Computed values

Crystal, Symmetry, Functional, Result
LaCoAsN, P4/nmm, r²SCAN, As–N nearest-neighbor distance 1.91 Å; Co–As nearest-neighbor distance 2.28 Å; La–N nearest-neighbor distance 2.42 Å
tetragonal HoCr4Al8, I4/mmm, r²SCAN, minimum Cr–Cr interatomic distance 2.59 Å; Cr–Al nearest-neighbor distance 2.60 Å; minimum Al–Al interatomic distance 2.73 Å; Ho–Al nearest-neighbor distance 3.13 Å
orthorhombic Y5Ga6, Cmmm, r²SCAN, minimum Ga–Ga interatomic distance 2.41 Å; Y–Ga nearest-neighbor distance 3.03 Å
BaTiRhP2, I-4m2, r²SCAN, Rh–P nearest-neighbor distance 2.43 Å; Ti–P nearest-neighbor distance 2.43 Å; Ba–P nearest-neighbor distance 3.40 Å